Computed values

formula & functional & nearest-neighbour distance to W at the preferred adsorption site [Å] & height h at the preferred adsorption site, above the top atom of the clean surface [Å] & q$_{Bader}$ at the most stable adsorption site [e] & unsigned Hirshfeld spin moment of the adatom in its ground-state adsorption site [Bohr magnetons] \\
\hline
isolated Ni adatom on W(110) under 3% biaxial compressive strain & r2SCAN+rVV10 & 2.39 & 1.81 & -0.34 & 0.00 \\